HSE06 run on HfZrO4 (Pc), Mn on Hf's site, polar orthorhombic phase, Hf and Zr in alternate (001) planes, charge -2, spin 5/2, about C1 symmetry, nucleus: Zr with 7 O at 2.06 to 2.26 Å, 3.43 Å from the atom with the most spin (remark: hardly checked against measurements for such a metal; the isotropic part lacks core polarization) finished: ⁹¹Zr dipolar hyperfine term T (A∥ = a_iso + 2T) = -0.17 MHz
r2SCAN molecular dynamics run on clean Si(100)-p(2×2) asymmetric-dimer surface after addition of 13.5 F/nm², one impact of a neutral 25 eV Xe atom, incident along the normal, aimed at a point 0.1 Å from the highest Si atom, on a line that passes 1.30 Å from F 0.8 Å above the top and 1.50 Å from F 0.6 Å above the top, slab at 0 K, depths below the host's highest atom, negative above it (remark: one trajectory, not a mean) finished: ΔPE at 88.8 fs = 13.86 eV, ΔPE at 130.3 fs = 15.29 eV, ΔPE at 213.8 fs = 15.27 eV, ΔPE at 340.7 fs = 11.62 eV, ΔPE at 466.7 fs = 10.39 eV, ΔPE at 550.7 fs = 8.94 eV
binary-encounter-Bethe (BEB) theory on G0W0 levels//ωB97X-D3(BJ) run on gaseous Se(NMe2), name: (dimethylamido)selenium (remark: this method missed its lab check) finished: peak electron-impact total ionization cross section (TICS) = 13.1 Å²
LAK with a full core hole on r2SCAN geometries run on amorphous 1:4:1 indium-gallium-zinc oxide, O atom (neighbours Ga at 1.86 Å (which has 4 O), Ga at 1.87 Å (4 O), In at 2.18 Å (5 O)), defect-free, quenched sample 3, 1 eV broadening, energy scale calibrated to ZnO's measured peak (remark: such values missed their lab check; a learned potential made the glass) finished: rising-edge energy at 0.25 Mb in the O K-edge absorption spectrum = 532.80 eV, O K-edge XAS centroid (528–548 eV) = 538.69 eV, 1st peak energy in O K-XANES (of 3 peaks) = 534.4 eV, E_peak (O K-edge XAS, 2nd of 3 peaks) = 536.1 eV, O K-edge photoabsorption peak location (no. 3 of 3) = 546.0 eV